crystal; symmetry; case; functional; remark; result
moly disilicide (MoSi₂); I4/mmm, no. 139; random substitution of silicon by molybdenum, concentration 9% on the silicon sublattice, 5.8 per 100 sites overall; PBEsol; -; "theoretical density 6.68 g/cm3; (V − V_perfect)/V_perfect at equal number of lattice sites (uncertainty ≥ 0.5 pp) 2.3 %"
*CH₂NH₂ → *CHNH₂ + *H on the Al/Rh-terminated RhAl(110) facet; -; -; rev-vdW-DF2; not checked against measurements; reaction energy with each species adsorbed separately 0.05 eV
anatase TiO2 with 1 Ca for Ti and 2 interstitial H in 8 formula units; -; lowest arrangement found, stress-free, space group P1, the ideal anatase cell's axes a ≤ b; PBEsol on r2SCAN+rVV10 geometries; not checked against measurements; "average Born effective charge of O along the a axis -2.91 e; mean Born charge of oxygen in the b direction -2.79 e; mean Born effective charge Z*cc of O -2.57 e; average Born effective charge of H along the a axis 0.68 e; mean Born charge of hydrogen in the b direction 0.59 e; mean Born effective charge Z*cc of H 0.31 e"
bare Ru(0001); -; "bis(ethylcyclopentadienyl)ruthenium adsorbed on a full inhibitor layer of pyridine (bound by pyridine → pyridine*; 2.5 per nm²), 1.57 nm² cell"; transition-state theory on r2SCAN+rVV10; "not checked against measurements; with estimated vibrations"; "Arrhenius E_des for intact molecular desorption at 250 °C 0.82 eV; log₁₀ of the Arrhenius prefactor for desorption of the intact molecule, in s⁻¹, at 250 °C 18.2; lg(k_des/s⁻¹), molecular desorption, T = 150 °C 8.5; lg(k_des/s⁻¹), molecular desorption, T = 250 °C 10.4; lg(k_des/s⁻¹), molecular desorption, T = 350 °C 11.6"
α-cristobalite SiO₂(101) with 4.9 × 10^14 cm⁻² single silanols, after adsorbing 2.5 × 10^14 cm⁻² HCl; -; reaction HCl(g) → HCl(surface, split or whole), 1.63 nm² supercell; HSE06//r2SCAN+rVV10; not checked against measurements; "mean reaction energy between zero coverage and this coverage -0.39 eV; mean reaction energy between 1.2 nm⁻² and this coverage -0.36 eV"
gas-phase dissociative ionization e⁻ + Hf(NMe2)(OH)2 → Hf(OH)2⁺ + NMe2 + 2 e⁻; -; -; r2SCAN-D4//ωB97X-D3(BJ); not checked against measurements; 0 K thermochemical threshold energy 10.23 eV
C substituting for Si at the coherent interface of C54 TiSi2(001) with O-terminated α-quartz SiO2(0001); -; one solute atom per 0.59 nm², matched at 1:1 surface cells, rotated by 0.1°, SiO2 strained by -2.9% and -3.4%, with a the shortest axis and c the longest; RPBE; "not checked against measurements; an idealized interface, with no sites tried inside the SiO2; the solute relaxes over 1 Å off that site"; ΔE_seg for the lowest-energy segregation site, bulk TiSi₂ substitutional reference (negative = attractive) -3.02 eV
the gas-phase dissociation HfCpF → HfCp + F; -; -; PBE0-D3(BJ)//ωB97X-D3(BJ); not checked against measurements; bond dissociation energy at 0 K 6.82 eV
gas-phase ligand exchange between MoO₂I₂ and Al(CH₃)₃ to form MoO₂(CH₃)I and Al(CH₃)₂I; -; -; ωB97X-D3(BJ); -; "reaction entropy ΔSr (298 K, 1 bar) 12.7 J/(mol K); change in zero-point energy on reaction 2.3 kJ mol⁻¹"
In-Ga-O in the amorphous phase (In:Ga at. ratio 3:1); -; In atom (bonded to 5 O at 1.99 to 2.31 Å), defect-free quenched configuration #4; HSE06 on r2SCAN geometries; "such values missed their lab check, which had only other elements; a learned potential made the glass"; ¹¹⁵In quadrupole coupling C_Q (eQV_zz/h) -451 MHz
the gas-phase dissociation LaMe2(OH)⁺ → LaMe2⁺ + OH; -; -; ωB97M-V//ωB97X-D3(BJ); not checked against measurements; ΔE_diss(0 K) 3.36 eV
isolated P⁰–Cs⁰ atom pair; -; head-on impact, CM-frame energies, lowest electronic state obtained; scalar-relativistic Hartree-Fock; not checked against measurements; "minimum internuclear distance at a collision energy of 1 eV 2.526 Å; minimum internuclear distance at a collision energy of 3 eV 2.215 Å; minimum internuclear distance at a collision energy of 10 eV 1.775 Å; minimum internuclear distance at a collision energy of 30 eV 1.470 Å; minimum internuclear distance at a collision energy of 100 eV 1.144 Å; minimum internuclear distance at a collision energy of 300 eV 0.838 Å"
reaction AlH(N(CH3)2)2* → AlH(N(CH3)2)* + N(CH3)2* on Al/Co-terminated CoAl(110); -; -; optB88-vdW//rev-vdW-DF2; this method puts whole depositions too far uphill; reaction energy with each species adsorbed separately 0.35 eV
amorphous HfO₂ with 6.7 OH/nm²; -; "reaction O-H* + HfCp(OMe)3 → O-Hf(OMe)3* + CpH (HfCp(OMe)3 = (cyclopentadienyl)trimethoxohafnium) at a full inhibitor layer of bis(dimethylamino)dimethylsilane (bound by SiMe2(NMe2)2 + H* → SiC4H12N* + C2H7N; 1.7 per nm²), less one molecule per cell,, 1.19 nm² supercell, gas pressure 10 Pa"; transition-state theory on ωB97M-V//r2SCAN+rVV10; "not checked against measurements; a higher saddle may lie on the way; one patch of a glass that a learned potential made; with estimated vibrations"; log k (base 10, k in s⁻¹) for the surface reaction from the adsorbed state at 250 °C -1.7
3-atom manganese nucleus on the surface of monolayer WSe₂; -; non-reacted adsorption configuration; rev-vdW-DF2; "the same calculation in r2SCAN+rVV10 missed its lab check; the heaped form may be barely stable, or a saddle"; energy of the heaped or upright form less the flat-lying form -0.34 eV
Ga₀.₇₅Sc₀.₂₅N in the wurtzite structure with 4.17% of its cations and 4.17% of its nitrogen atoms removed to form compensating vacancies; -; fully relaxed, one Ga₃₄Sc₁₂N₄₆ SQS, lowest unconstrained polarization switching pathway found for 48 f.u.; r2SCAN+rVV10; -; "transition-state volume per cation 24.27 Å^3; transition-state c/a ratio 1.622; calculated band gap Eg (at the transition state) 1.66 eV"
adsorbed SiHCl₃ on hydroxylated bixbyite-type Y₂O₃(111), 3.1 bridging OH/nm²; -; coverage 0.52 × 10¹⁴ cm⁻², molecular state; RPBE-D3//r2SCAN+rVV10; "not checked against measurements; at best metastable, as a reacted form is lower in r2SCAN+rVV10"; adsorption energy E_ads (negative = exothermic) -1.59 eV
amorphous-phase In₂O₃; -; "O atom (of a hydroxyl; neighbours In at 2.15 Å (which has 5 O), In at 2.22 Å (5 O), In at 2.44 Å (6 O); H at 0.967 Å; 0.97 Å from the defect) at interstitial H (charge -1; as a hydroxyl; nearest metals In at 2.5 Å, In at 2.5 Å, In at 2.6 Å, In at 2.8 Å and In at 2.8 Å)"; r2SCAN; "such values missed their lab check; a learned potential made the glass; it may ionize in a larger cell; metals trap two of the electrons, and in HSE06 such forms are almost never as stable as charge +1; includes a lasting rearrangement of the glass"; "C_Q (e²qQ/h) of ¹⁷O -6.39 MHz; asymmetry parameter η of the electric field gradient tensor 0.20"
Ta(CH₃)Cl* → Ta(CH₃)* + Cl* on the Al-terminated Al₃Ta(110) surface; -; -; optB88-vdW//rev-vdW-DF2; this method puts whole depositions too far uphill; reaction energy with each species adsorbed separately 0.66 eV
clean NiSi(010) facet (space group No. 62 in the Pnma setting, shortest lattice vector b); -; "reaction HfCl4 → HfCl3* + Cl* at a full inhibitor layer of aniline (bound by aniline → C6H6N* + H*; 2.7 per nm²), less one molecule per cell,, surface cell area 1.13 nm²"; optB88-vdW//r2SCAN+rVV10; "not checked against measurements; other bonds change too; the slab has a lower form"; "TS energy relative to separated reactants -1.07 eV; activation barrier from the adsorbed state 0.29 eV; ΔE‡ shift of the TS level by the inhibitor (inhibited − uninhibited, best site on each) 0.19 eV; reaction energy to the adsorbed products, relative to the separated reactants -1.03 eV"
Ta(NH₂)F₅/ε-TaN(101̄1) (N-terminated surface); -; -; rev-vdW-DF2; "a bond is so stretched that an adsorbate may be little more than its pieces; some starts fell apart, so it may be short-lived"; "shortest interfacial Ta–N bond, adsorbate Ta to surface N 2.09 Å; d_min(Ta_ads-Ta_surf) 3.14 Å; shortest interfacial F–Ta bond, adsorbate F to surface Ta 2.06 Å; shortest interfacial N–Ta bond, adsorbate N to surface Ta 2.20 Å; maximum Ta-F bond length within the adsorbate 2.24 Å; internal Ta-N bond length of the adsorbate 2.17 Å"
gas-phase dissociation IrCp(cod) → Ir(cod) + Cp; -; cod: 1,5-cyclooctadiene; PBE0-D3(BJ)//ωB97X-D3(BJ); not checked against measurements; bond dissociation energy at 0 K 4.93 eV
elementary step Rh(C₂H₄)F₅* + * → RhF₅* + C₂H₄* on Rh(111); -; -; harmonic transition-state theory on RPBE//rev-vdW-DF2; -; "base-10 logarithm of the forward reaction rate constant in s⁻¹ at 200 °C -1.6; base-10 logarithm of the forward reaction rate constant in s⁻¹ at 300 °C 1.2; base-10 logarithm of the forward reaction rate constant in s⁻¹ at 400 °C 3.2; log10 of the site-normalized backward rate constant in s⁻¹ at unit coverages, 300 °C 1.3"
Br-terminated Si(100)-(2×1), one Br per dimer atom; -; etch step (*Si)2(*SiBr)SiBr + HBr(g) → (*Si)(*SiBr)SiBr2 + *SiH (HBr breaking the Si-Si back bond), 1.18 nm² supercell; r2SCAN+rVV10; -; zero-point energy correction to the pre-reaction adsorption energy 0.02 eV